Compound & Symmetry & Case & Theory & Remark & Result \\
\hline
BaPt2Al2 & P4/nmm & (100) surface, 8.9 Å film & PBEsol+SOC & - & WF 3.4 eV \\
cubic Sc4Ir7Ge6 & Im-3m & germanium-site gallium, 1 in 12 & MS-B86bl & - & electronic density of states near the Fermi level (within about 0.4 eV) 0.407 states/eV per atom \\
chalcopyrite CuGaS2 & I-42d & Rh substituting for Cu, 1 in 8 & PBEsol & doubtful & substitution energy 1.7 eV \\
orthorhombic LaRh2P2 & Cmme & lanthanum-site yttrium, 1 in 6 & HSE06 & - & substitution energy 0.2 eV \\
monoclinic Pt2SSe2Te & P2_1 & ultrathin sheet, 1 layer & r2SCAN+rVV10 & - & hole effective mass (harmonic mean over directions) 0.690 m₀ \\
CaGa2Al2 & P4/nmm & (100) surface, 8.6 Å film & HSE06 & doubtful: it includes the strain energy of another functional's geometry & surface energy per unit area 0.8 J/m2 \\
hexagonal Zr3IrGa5 & P-62m & (10-10) slab, 5.7 Å film & PBEsol & - & electronic density of states near the Fermi level (within about 0.2 eV) 0.631 states/eV per atom \\
orthorhombic Rb2CuTaSe4 & Fddd & (010) slab, 6.9 Å film & HSE06 & - & calculated band gap 2.8 eV \\
monoclinic Fe2Pd8Ag & C2/m & (100) slab, 6.6 Å film & HSE12 & - & WF 4.3 eV \\
tetragonal IrPdNi4Ge4Si2 & I4mm & - & HSE06 & - & heat of formation -0.2 eV per atom \\
cubic TaWCr2 & Fm-3m & (110) slab, 4.3 Å film & MGGAC & - & electronic density of states near the Fermi level (within about 0.2 eV) 1.167 states/eV per atom \\
tetragonal YScZn6 & P4/mmm & neutral antisite yttrium on the scandium sublattice, 32-atom cell & HSE06 & - & electronic density of states near the Fermi level (within about 0.4 eV) 0.249 states/eV per atom \\
monoclinic Si4Ge3Sn & C2 & tin-site lead, 1 in 6 & LDA & - & substitution energy 0.8 eV \\
orthorhombic Sc3As2Se & Immm & - & PBEsol & - & calculated band gap 0.0 eV \\
monoclinic AmI2 & P2_1/c & iodine-site selenium (3-fold site), 1 in 16 & HSE06 & - & net spin magnetic moment per cell 55 μB; maximum site-projected spin moment 6.707 μB \\
monoclinic BaPb3O4 & Pm & - & HSE06+D3 & - & hole effective mass (harmonic mean over directions) 0.931 m₀ \\